Computed values

When VW in Cmmm is calculated with PBEsol+DMFT, the calculated energy band gap is 0.00 eV. When a (1 1 0) slab of Ga4Co3Mn in No. 123 (9.9 Å thick film) is calculated with DFT (PBEsol), the average nearest-neighbor distance is 2.434 Å, the slab thickness between the outermost nuclei is 8.369 Å and the shortest interatomic distance is 2.364 Å. We ran hybrid DFT (HSE06) on Bi2Sr2O2S3 in No. 12 and found that its average volume per atom is 22.9 Å^3/atom. We ran DFT (PBEsol) on the point defect Sn(Al) in sodalite-type Al6Sr4O12S (1/12 substitution) (remark: doubtful: the moment doesn't fit the electron count, so bands are partly filled on this k-mesh) and found that its total spin moment per cell is 0.750 μ_B and its highest spin moment of any atom is 0.092 μ_B. When the point defect Ag(Hg) (site 2 of 2) in Mo2Hg2O7 in No. 2 (1/8 substitution) is calculated with hybrid DFT (HSE06), the cell parameter a is 7.061 Å, the unit cell dimension b is 7.259 Å, the length of lattice vector c is 8.380 Å, the mean dopant–nearest-neighbour distance is 2.223 Å and the volume change per atom is -1.254 %. When AgScTe2 in No. 113 is calculated with RS-DDH, the calculated max. energy gap near E_F is 0.877 eV and the calculated energy separation between the highest filled and lowest empty states is 0.877 eV. When a (11-20) slab of Ni3Pt in No. 166 (3.9 Å thick film) is calculated with DFT (PBEsol), the magnetic moment is 0.69 Bohr magnetons per atom. We ran hybrid DFT (HSE06) on Bi substituting for Si (site 2 of 2) in Ge9Si2C in P3m1 (1 in 6) and found that its electronic density of states near the Fermi level (within about 0.4 eV) is 0.098 states/eV per atom. We ran hybrid DFT (HSE06) on the point defect Ag(Ga) in MAX-phase GaV2C (1/8 substitution) and found that its electronic density of states near the Fermi level (within about 0.4 eV) is 0.393 states/eV per atom. When Sn4Al4Au8Sr3Ba in No. 107 is calculated with DFT (PBEsol), the calculated energy band gap is 0.00 eV. When the point defect Ag(Al) (next to 3 C) in Al8C3N4 in No. 166 (1/24 substitution) is calculated with DFT (r2SCAN), the cell parameter a is 3.204 Å, the length of lattice vector c is 56.48 Å, the doped-site bond distance d_avg, averaged over the 3 nearest neighbours is 2.068 Å and the volume change per atom is 1.411 %. When ZnCaSrAs2 in No. 36 is calculated with r²SCAN+D4, the calculated energy band gap is 1.08 eV. We ran DFT (r2SCAN) on NiPt5Fe4 in No. 123 (remark: without LO-TO splitting) and found that its ω_max(Γ) is 259 cm-1. We ran PET-OMat-S (machine-learned potential) on ZnMn8Ti2Hf in No. 156 and found that its single-crystal elastic constant C44 is 59.65 GPa and its ν_VRH is 0.343. We ran hybrid DFT (HSE06) on Zr substituting for Y in Y2AuIn8 in Cmmm (1 in 6) and found that its electronic density of states near the Fermi level (within about 0.4 eV) is 0.365 states/eV per atom. When the point defect Ta(Mo) in MoScCa2O6 in No. 12 (1/4 substitution) is calculated with r²SCAN+D3(BJ), the electronic density of states near the Fermi level (within about 0.4 eV) is 0.145 states/eV per atom, the spin polarization around the Fermi energy is 89.42 %, the total spin moment per cell is 3 μ_B and the highest spin moment of any atom is 0.623 μ_B. We ran WC on a (0 0 1) slab of Al2Pt8Rh in No. 12 (5.9 Å thick film) and found that its electronic density of states near the Fermi level (within about 0.2 eV) is 0.964 states/eV per atom. When the point defect Ca(i)× in Al3InAu4Ca2 in No. 115 (30 atoms/cell) is calculated with r²SCAN+SOC, the electronic density of states near the Fermi level (within about 0.4 eV) is 0.393 states/eV per atom. When HfNbTaTiC4 in P-1 is calculated with hybrid DFT (HSE06), the calculated energy band gap is 0.00 eV. We ran hybrid DFT (HSE06) on the point defect V(N)× (site 2 of 3) in NbLaSr2N4 in No. 31 (32 atoms/cell) and found that its calculated max. energy gap near E_F is 0.960 eV, its calculated energy separation between the highest filled and lowest empty states is 0.371 eV, its total spin moment per cell is 1 μ_B and its highest spin moment of any atom is 0.074 μ_B. We ran PBEsol+DMFT on InMnTiS3 in Cmcm (remark: not the ground state) and found that its largest local d moment surviving at long times in the paramagnet is 3.866 μ_B and its largest unscreened (instantaneous) d-shell local moment is 3.982 μ_B. When Ag2ClBr in I-42d is calculated with HSEsol, the calculated E_g (direct) is 2.394 eV. When a (11-20) film of IrB (about 14 Å thick) is calculated with HISS, the WF is 5.50 eV. When a (0 0 1) slab of Pd4As in No. 114 (11.3 Å thick film) is calculated with PET-OMat-S (machine-learned potential), the surface energy γ is 1.30 J m⁻². We ran optB86b-vdW on LuFrSe2 in No. 166 and found that its hole effective mass (harmonic mean over directions) is 0.393 m_0. We ran DFT (r2SCAN) on a (10-10) slab of ZnAg2La6 in No. 164 (14.1 Å thick film) (remark: doubtful) and found that its electronic density of states near the Fermi level (within about 0.2 eV) is 1.055 states/eV per atom. When Au2RbK5Br4 in No. 5 is calculated with hybrid DFT (HSE06), the Debye characteristic temperature from elastic data is 135.4 K. When Sn6RuCo3Zr6 in No. 174 is calculated with DFT (r2SCAN), the average volume per atom is 19.3 Å^3/atom. We ran optB88-vdW on a neutral Mo-on-W antisite (site 3 of 3) in W4Mo2C3 in Cm (27-atom cell) and found that its electronic density of states near the Fermi level (within about 0.4 eV) is 0.594 states/eV per atom. When a (1 1 0) slab of AlAgZr in No. 63 (9.1 Å thick film) is calculated with r²SCAN-L, the WF is 3.25 eV. We ran Hartree-Fock on TiZr3Pb4O12 in No. 8 and found that its isotropic shear modulus μ (Hill approximation) is 67.00 GPa, its aggregate Young's modulus Y (VRH) is 171.0 GPa and its ν_VRH is 0.276. When the point defect Fe(Pd)× in PdFe2 in No. 227 (24 atoms/cell) is calculated with PBEsol+DMFT, the largest local d moment surviving at long times in the paramagnet is 2.660 μ_B and the largest unscreened (instantaneous) d-shell local moment is 2.850 μ_B.